DFT results

Formula & Symmetry & Case & Theory & Remark & Result \\
\hline
CuInGeO$_{4}$ & Cc & substitutional gallium impurity at the germanium site, 1 out of 4 & B3LYP & doubtful: the run may have ended in a false, metastable or unconverged electronic or spin state & calculated widest DOS gap near the Fermi level E$_{F}$ 0.220 eV; calculated ε(lowest unoccupied) − ε(highest occupied) 0.000 eV; largest on-site spin moment 0.442 Bohr magnetons \\
Cd$_{2}$K$_{3}$RbSn$_{2}$ & Pm & - & HSE06 & - & calculated widest DOS gap near the Fermi level E$_{F}$ 0.337 eV; calculated ε(lowest unoccupied) − ε(highest occupied) 0.337 eV \\